Simulation summary

crystal & symmetry & functional & remark & maximum zone-center phonon frequency (no LO-TO splitting) [cm^-1] \\
\hline
BaCa₄Zn & P4/mmm, No. 123 & DFT (PBEsol) & without LO-TO splitting & 182 \\
K₂Na₂HgAs₂ & R3̄m, No. 166 & DFT (PBEsol) & without LO-TO splitting & 237 \\
Ti₅VGa₆ & Immm, No. 71 & PET-OMat-S (machine-learned potential) & without LO-TO splitting & 274 \\
Rh₂CoCu₂Al₅ & Amm2, No. 38 & DFT (PBEsol) & without LO-TO splitting & 357 \\
Cs₃VO₂S₂ & Imm2, No. 44 & DFT (PBEsol) & without LO-TO splitting & 857 \\
Sc6Ru5Ge & Immm & DFT (PBEsol) & without LO-TO splitting & 306 \\
ReSTe & P1̄, No. 2 & rVV10 & without LO-TO splitting & 402 \\
Mg₃Zn₃S₅Se & Cm, No. 8 & PET-OMat-S (machine-learned potential) & without LO-TO splitting & 342 \\
CaAg₂SiSe₄ & I222, No. 23 & DFT (PBEsol) & without LO-TO splitting & 402 \\
PdGaO₂ & R3̄m, No. 166 & SevenNet-0 (machine-learned potential) & without LO-TO splitting & 637 \\
Au₄CuGa₂ & Pbam, No. 55 & SevenNet-l3i5 (machine-learned potential) & without LO-TO splitting & 182 \\
HfZr₃S₆ & C2/m, No. 12 & DFT (PBEsol) & without LO-TO splitting & 394 \\